OH-terminated α-cristobalite SiO2(101) with 4.9 single Si-OH groups per nm², band of the antisymmetric C-H stretch of CH3 bonded to Al (2 modes per cell) at the reacting site after the step O-SiMe3* + AlMe2(OiPr) → O-AlMe(OiPr)* + SiMe4 (earlier: SiMe3(NMe2) binds at O-H and loses NMe2 as HNMe2), 1.6 nm² per periodic cell
functional: rev-vdW-DF2
remark: the product may have lower forms
avg. bond length (stretching bonds): 1.104 Å

amorphous InGaZnO4 with 6.9 OH per nm², band of the Ga-O stretch of OH bonded to Ga (one mode per cell) at the reacting site after the step O-SiH3* + H2O → O-SiH2(OH)* + H2 (earlier: SiH3(NiPr2) binds at O-H and loses NiPr2 as HNiPr2), 1.2 nm² cell
functional: r²SCAN+rVV10
remark: one small patch, and a learned potential made the glass; the product may have lower forms
avg. bond length (stretching bonds): 1.833 Å
Cartesian interatomic force constant along the bond: 15.6 eV/Å²